Simulation summary

ZnAg<sub>2</sub>SiO<sub>4</sub> (space group Pc, monoclinic)
functional: DFT-r2SCAN
magnetization M: 0.00 Bohr magnetons per atom

GaCdNb<sub>3</sub>Ti<sub>3</sub> (space group R3, rhombohedral)
functional: r²SCAN+rVV10
remark: the magnetic order is undecided
magnetization M: 0.18 Bohr magnetons per atom

Al<sub>8</sub>Ni<sub>5</sub>Na<sub>5</sub>O<sub>24</sub> (space group Amm2, orthorhombic)
functional: DFT-r2SCAN
rigidity modulus: 50 GPa
E-modulus: 130 GPa

TaGa<sub>2</sub>Te<sub>5</sub> (space group P2<sub>1</sub>/m, monoclinic)
functional: r²SCAN+rVV10
calculated energy band gap: 0.00 eV

Rh<sub>4</sub>Fe<sub>3</sub>Sc (space group Im-3m, cubic)
functional: DFT-r2SCAN
largest atom-resolved magnetic moment: 3.44 μB
volume magnetization μ<sub>0M</sub>: 1.36 T
abs((N_↑ − N_↓)/(N_↑ + N_↓)) at E<sub>F</sub>: 71 %
lowest energy among non-FM spin configurations, referenced to FM: 36 meV per magnetic atom

Rb<sub>3</sub>AuO (rubidium auride oxide) (space group Pnma, orthorhombic), (102) face
functional: DFT-r2SCAN
surface energy γ: 0.20 J/m^2

CrAg (space group P4/nmm)
functional: DFT-r2SCAN
D<sub>calc</sub>: 8.70 g/cm³
energy relative to the most stable decomposition products: 26 meV/atom
E<sub>coh</sub>: 3.15 eV/atom
density of states at the Fermi level: 0.21 per eV per atom

CoMgSb<sub>6</sub> (space group P-3m1, trigonal)
functional: r²SCAN+rVV10
E<sub>form</sub>: 0.04 eV/atom